Simulation summary

Formula  Space group  System  Method  Remark  Result
InPt7Si2  No. 139  (001) surface plane  RPBE  on the Pt side of (001), with the saddle 0.37 eV below the gas  RPBE energy barrier for dissociative chemisorption of H2S(g) 0.00 eV
beta-Eu2SiO4  -  -  r²SCAN  -  modulus of rigidity 48 GPa; tensile modulus 122 GPa
Cd2SiO4  No. 70  -  r²SCAN  -  clamped-ion permittivity ε_∞ computed with the r2SCAN functional 3.67
HgAu  No. 194  -  r2SCAN with the RPA's correction  -  mean formation energy of a set of vacancies (RPA-corrected) 1.00 eV
SrPdGa3  Cmcm  (111) surface  r²SCAN  -  specific surface energy 1.03 J/m^2
MgCl2·H2O  No. 62  -  r2SCAN+rVV10  -  modulus of rigidity 8 GPa; tensile modulus 21 GPa
CuY5Te4  No. 87  -  r2SCAN+rVV10  -  formation energy from the elements -1.30 eV/atom
Cu5Ca  No. 191  -  r²SCAN  -  spin polarization P of the electric current (P < 0 for minority spin) 0.00 %; min. plasma freq. over all directions 5.60 eV; highest Drude plasma frequency along any direction 7.98 eV; resistivity–MFP product 10.0 10⁻¹⁶ Ω m²; best-axis resistivity scaling figure of merit ρ_0 × λ 7.0 10⁻¹⁶ Ω m²; product of bulk resistivity and mean free path along the least favourable axis 12.7 10⁻¹⁶ Ω m²
Rh4Fe3Si  No. 139  -  r²SCAN  -  average volume per atom 13.2 Å³/atom
SnGa2MgN4  No. 31  -  the study of doping limits (r2SCAN, against HSE06's band edges)  -  p-type Fermi-level pinning energy above the valence-band maximum 1.36 eV; CBM energy minus n-type Fermi-level pinning energy 0.39 eV; max(n-type doping limit below CBM, p-type doping limit above VBM) 1.36 eV
AgZr4N2  No. 63  (023) surface plane  r²SCAN  -  WF 3.48 eV
Al53InN54  No. 146  -  HSE  -  calculated band gap with SOC 5.38 eV